crystal	space group	case	functional	remark	result
a-InGaZnO (In:Ga:Zn = 2:1:3)	-	Ga atom (bonded to 4 O; 3.87 Å from the defect) at interstitial H (charge -1; as H on metal; nearest metals Zn at 1.9 Å, In at 1.9 Å, Zn at 2.1 Å, Zn at 2.2 Å and In at 3.4 Å)	HSE06 on r2SCAN geometries	such values missed their lab check; a learned potential made the glass; usually not the lowest form at this charge; includes a lasting rearrangement of the glass	quadrupole coupling C_Q of ⁷¹Ga 17.2 MHz
Ge_3≡Ge• + F near the GeO2/Ge(001) interface	-	1.5 Å into the Ge from interface 2	r2SCAN	one site in one model; the site was built around H, so may be tight; a lower structure may be missing; not checked against measurements	binding energy (positive if bound) relative to interstitial F 7.5 Å into the Ge (Fermi level at the VBM of Ge) 1.83 eV; binding energy (positive if bound) relative to interstitial F 7.5 Å into the Ge (Fermi level at mid-gap of Ge) 1.57 eV; binding energy (positive if bound) relative to interstitial F 7.5 Å into the Ge (Fermi level at the CBM of Ge) 1.30 eV
ordered Hf0.5Zr0.5O2	Pc, No. 7	C_O–C_O pair, polar orthorhombic phase, Hf and Zr in alternate (001) planes, charge +1, spin 1/2, on the O site with 2 Hf and 2 Zr at a mean 2.19 Å and the O site with 2 Hf and 2 Zr at a mean 2.19 Å, about C1 symmetry, nucleus: Hf with 6 O at 2.03 to 2.26 Å and 1 C at 2.43 Å, 2.43 Å from the atom with the most spin	DD-PBE0 on HSE06 geometries	this charge is never the stable one	net spin on the atom (in its Voronoi cell) 0.006 electrons
rock salt GaN with Be on 12.5% of the cation sites and Hf on 12.5% of the cation sites	-	stress-free, one quasi-random Ga36Be6Hf6N48 cell	r2SCAN+rVV10	-	effective coordination number of Ga 5.7; mean bond length of Ga 2.102 Å; effective coordination number of Hf 5.8; mean bond length of Hf 2.170 Å; effective coordination number of Be 3.0; mean bond length of Be 1.709 Å
gaseous OsCl3	-	name: osmium trichloride	binary-encounter-Bethe (BEB) theory on G0W0 levels//ωB97X-D3(BJ)	not checked against measurements	total electron-impact ionization cross section at 70 eV 16.0 Å²; total electron-impact ionization cross section at 100 eV 15.4 Å²; total electron-impact ionization cross section at 200 eV 12.0 Å²; total electron-impact ionization cross section at 500 eV 6.93 Å²; total electron-impact ionization cross section at 1000 eV 4.18 Å²
ZrO2 in the polar orthorhombic (Pca2₁) phase with anion-site N (3.12%) and compensating vacancies on 1.56% of the O sites	-	clamped to the polar phase's (111) plane at 0% biaxial strain, in its own lowest orientation, Zr32O61N2 cell	r2SCAN	not checked against measurements	energy relative to the polar Pca21 film 0.0 meV per formula unit
solid C4H10BCl3O (SMILES CC[O+](CC)[B-](Cl)(Cl)Cl)	-	molecular crystal, space group Pbcn, 8 formula units per primitive cell	rev-vdW-DF2	this method missed its lab check on differences between like compounds; this functional's sublimation energies depend on the pseudopotentials	static sublimation energy (no vibrations) 100.5 kJ/mol; sublimation enthalpy at 298 K 95.7 kJ/mol; energy to separate the crystal into unrelaxed molecules 104.4 kJ/mol; energy change of a free molecule on relaxing from its shape in the crystal -3.9 kJ/mol
reaction AlH3(N(CH3)3)* → AlH2(N(CH3)3)* + H* on Al-terminated Al3Ti(110) precovered with 3.6 N(CH3)2 per nm²	-	1.4 nm² cell	optB88-vdW//rev-vdW-DF2	the same calculation in rev-vdW-DF2 missed its lab check on clean surfaces' barriers; an adsorbed state may be short-lived; it may split as it lands; the layer rearranges into a higher form than its reference, and a lower one may exist	activation barrier from the adsorbed reactant 0.56 eV
an O vacancy near the interface of Al2O3 on In-terminated InP(001)	-	1.1 Å into the amorphous Al2O3 from interface 1, the upper cation-terminated (001) face of InP against Al2O3, total charge +1, reaction: H in the O vacancy → the vacancy + H on a nearby anion	r2SCAN	one path at one site in one model; not checked against measurements	forward barrier 1.37 eV
anatase (TiO2)	-	Mn_Ti, charge -2, spin 5/2, about D2d symmetry, nucleus: O with 2 Ti at 1.86 to 1.87 Å and 1 Mn at 2.19 Å, 2.19 Å from the atom with the most spin, mean of 2 alike	PBEsol on HSE06 geometries	-	isotropic ¹⁷O hyperfine coupling a -7.26 MHz; axial ¹⁷O hyperfine coupling b (A∥ = a + 2b) -1.08 MHz; net spin on the atom (in its Voronoi cell) 0.057 electrons
short-circuited RuAl(110)/Hf0.5Zr0.5O2(001)/RuAl(110) capacitor with a ferroelectric Pca2_1 film	-	8 cation planes thick, ordered alloy, CsCl-type RuAl strained to fit the film, abrupt single-domain model, polarization counted from cubic fluorite, with 1/2 O added and 1/2 H added for each outermost cation at its top interface	PBEsol on r2SCAN+rVV10 geometries	not checked against measurements	difference between the polarities in the two interfaces' mean electron barrier (polarized up minus down) 0.08 eV; energy difference between the polarities (polarized up minus down) -0.21 J/m²
the reaction RhCl(CO)2* → Rh(CO)2* + Cl* on Si-terminated MnP-type RhSi(011) (axes b < a < c) precovered with 7.6 CH3 per nm²	-	1.58 nm² cell	r2SCAN+rVV10//rev-vdW-DF2	the same calculation in rev-vdW-DF2 missed its lab check on clean surfaces' barriers; the barrier may be too high, as the path starts above the reactants' lowest state; the layer rearranges into a higher form than its reference, and a lower one may exist; the search may have missed a lower arrangement of the layer	energy of the transition state relative to the gas-phase reactant -1.57 eV; energy of the transition state less that on the clean surface, both relative to the gas 2.04 eV
the reaction Ir(CH2CHCH2)(CO)3* + O* → Ir(CH2CHCH)(CO)3* + OH* on Ir(100)	-	-	rev-vdW-DF2	this method puts whole depositions too far uphill	reaction energy (each species adsorbed separately) -0.50 eV
gallium zinc oxide (amorphous, 5 Ga per 1 Zn)	-	H atom (of a hydroxyl; nearest O at 0.971 and 2.24 Å; its O has Ga at 2.06 Å (which has 6 O), Zn at 2.07 Å (4 O), Ga at 2.25 Å (5 O)) at interstitial H (charge +1; as a hydroxyl; nearest metals Ga at 2.3 Å, Zn at 2.3 Å, Ga at 2.6 Å, Ga at 2.7 Å and Ga at 2.8 Å)	LAK on r2SCAN geometries	such values missed their lab check, which had only other elements; a learned potential made the glass; includes a lasting rearrangement of the glass	quadrupole coupling C_Q of ²H 0.285 MHz; field-gradient asymmetry η 0.03
bilayer of α-In2Se3-type Ga2Te3 (fourfold side up) on α-In2Se3-type Ga2Te3 (fourfold side down) in AbBcA CaBbC stacking	-	sites lettered from the bottom, anions in capitals	optB86b-vdW	not checked against measurements; rough, as the gap is nearly or fully closed; a layer's own planes slip at some shifts, so it may keep its form only by symmetry; a negative gap means that bands overlap	calculated band gap -0.1 eV
surface reaction CFCCHC(CF2)O* → CF2CCHCCF* + O* over θ-CuAl2(101) (Al/Cu termination)	-	-	harmonic transition-state theory on r2SCAN+rVV10//rev-vdW-DF2	the same calculation in rev-vdW-DF2 missed its lab check on barriers; the surface itself rearranges	log10 of the forward rate constant in s⁻¹ (200 °C) 6.1; log10 of the forward rate constant in s⁻¹ (300 °C) 7.4; log10 of the forward rate constant in s⁻¹ (400 °C) 8.3